First-principles data

Q: What does HSE give for Ge5SiSn4 (Cm, monoclinic)?
A: The mean atomic volume is 27.1 Å³/atom.

Q: What does HSE give for ErFe2Si2 (I4/mmm, tetragonal) (ε_biax = +1% in the (001) plane)?
A: The spin polarization near the Fermi level is -1.70 % and the max. atomic spin moment ms is 2.989 μ_B.

Q: What does r²SCAN give for HfN2Zn (P3m1, trigonal) (+3% strain applied along the [0001] axis)?
A: The lattice parameter a is 3.223 Å, the lattice parameter c is 5.438 Å, the mass density is 9.229 g/cc, the average nearest-neighbor distance ⟨dNN⟩ is 2.056 Å, the shortest Zn nearest-neighbour distance is 1.974 Å and the distance from Zn to its farthest first-shell neighbor is 2.158 Å.

Q: What does PET-OMat-S (machine-learned potential) give for PbRh2Sn3 (Fmm2, orthorhombic)?
A: The mean atomic volume is 20.9 Å³/atom.

Task: estimate the HSE result for zinc blende ZnSe (+1.5% strain applied along the [110] axis).
Answer: calculated Eg 2.36 eV
In the lab, unstrained ZnSe (F-43m) shows a band gap of 2.7 eV (bulk).

Q: What does GGA-PBEsol give for O6P2Ra (P-31m, trigonal)?
A: The mean atomic volume is 12.1 Å³/atom.

Task: estimate the HSE result for Ge2Ta2Y (I4/mmm, tetragonal) (remark: doubtful: it includes the strain energy of another functional's geometry).
Answer: formation energy -0.64 eV atom⁻¹

Q: What does r²SCAN give for Rb2Pb2S3 (C2/m)?
A: The highest Γ-point phonon frequency of the simulation cell is 262.8 1/cm.

Task: estimate the MACE-MPA-0 (machine-learned potential) result for GaZr2 (P6_3/mmc, hexagonal).
Answer: lowest optical phonon frequency at Γ (imaginary shown as negative) 69.70 1/cm

Task: estimate the HSE result for MgS2Zn (P3m1, trigonal).
Answer: calculated Eg (direct) 3.666 eV

Task: estimate the r²SCAN+SOC result for Ca2La4Pd5Pt (I4/mmm, tetragonal) (remark: doubtful: it includes the strain energy of another functional's geometry).
Answer: formation energy -0.81 eV atom⁻¹

Task: estimate the GGA-PBEsol result for Cu2GaSr2 (Immm, orthorhombic).
Answer: mean atomic volume 23.0 Å³/atom